DFT results

HSE gives the vacancy–C complex (v<sub>P</sub>–C<sub>P</sub>) in ZB indium(III) phosphide (charge +1, spin 1/2, about Cs symmetry, nucleus: In with 3 P at 2.52 Å, 4.43 Å from the atom with the most spin, mean of 2 alike) (remark: this charge is never the stable one; the isotropic part lacks core polarization) a smallest-magnitude principal value of the ¹¹⁵In hyperfine tensor of 51.3 MHz, an A(¹¹⁵In) principal value (second largest in magnitude) of 52.0 MHz and a ¹¹⁵In HFC tensor principal value of greatest magnitude of 163 MHz.